amorphous MoO3 surface (4.1 OH nm⁻²) representing the native oxide on Mo relative to the amorphous SiO2 surface (4.1 OH nm⁻²), initial uptake of tricarbonyl(trimethylenemethane)ruthenium after the inhibitor (dimethylamino)trimethylsilane (100 Pa; a layer with a one-molecule gap in each cell wherever it stays), under 10 Pa of precursor | transition-state theory on r²SCAN+rVV10 (no better than guessing on published processes) (remark: this method missed its lab check on sticking probabilities; first steps on ideal surfaces, not a film's selectivity; one patch of a glass that a learned potential made; the limits are for a further step that takes 1 s or no time; the reference surface relaxed to a lower form; the slab has a lower form; this approach missed its lab check on selectivity; uptake on SiO2 is rough; uptake on oxidised Mo is rough) | lower limit of log10 of the uptake rate on oxidised Mo over that on SiO2 (150 °C): 10.7 | upper limit of log10 of the uptake rate on oxidised Mo over that on SiO2 (150 °C): 14.8